Simulation summary

Task: estimate the hybrid DFT (HSE06) result for Na2ZnGe2S6 (Cc).
Answer: computed band gap E_g 3.49 eV
Measurements on it find a band gap of 3.25 eV.

Task: estimate the hybrid DFT (HSE06) result for In15BSb16 (Cm) (remark: without spin-orbit coupling).
Answer: computed band gap E_g 0.32 eV

Q: What does DFT (r2SCAN) give for intermetallic ZrIr2In7 (I4/mmm)?
A: The computed band gap E_g is 0.00 eV.

Q: What does hybrid DFT (HSE06) give for the strontium gallium oxide SrGa2O4 (Pnma)?
A: The computed band gap E_g is 4.68 eV.
As measured, SrGa2O4 (phase not stated) has an optical gap of 4.7 eV (optical absorption).

Task: estimate the hybrid DFT (HSE06) result for Cu2ZnSiSe4 (Pmn21).
Answer: computed band gap E_g 1.73 eV
When Cu2ZnSiSe4 (Pmn21) is measured, the band gap is 2.2 eV (wurtz-stannite, indirect, E parallel to c, extrapolated to 0 K).

Q: What does G0W0 with spin-orbit coupling give for Ba2Ag2Te3 (R-3m)?
A: The computed band gap E_g is 2.12 eV.

Task: estimate the r²SCANh result for ZnAlSbTe (R3m).
Answer: computed band gap E_g 2.15 eV

Q: What does r²SCAN+rVV10 give for K2(SeH)Br (P21/m)?
A: The computed band gap E_g is 3.49 eV.

Q: What does hybrid DFT (HSE06) give for NiAl24B7N32 (P1)?
A: The computed band gap E_g is 1.40 eV.

Task: estimate the hybrid DFT (HSE06) result for ScGaN2 (P3m1).
Answer: computed band gap E_g 3.71 eV

Q: What does hybrid DFT (HSE06) give for Sc2GeTe4 (C2/m)?
A: The computed band gap E_g is 0.78 eV.

Task: estimate the r²SCANh result for the lutetium titanium tantalum oxide Lu7TiTa8O32 (C2).
Answer: computed band gap E_g 2.27 eV

Q: What does DD-r²SCANH with spin-orbit coupling give for orthorhombic As2O5?
A: The computed band gap E_g is 5.37 eV.

Task: estimate the DD-r²SCANH with spin-orbit coupling result for the silver gallium aluminum telluride Ag2GaAlTe4 (I-4).
Answer: computed band gap E_g 1.62 eV

Q: What does hybrid DFT (HSE06) give for the sodium silver phosphide Na2AgP (P63/mmc)?
A: The computed band gap E_g is 0.25 eV.

Q: What does hybrid DFT (HSE06) give for KSH (P21/m)?
A: The computed band gap E_g is 4.53 eV.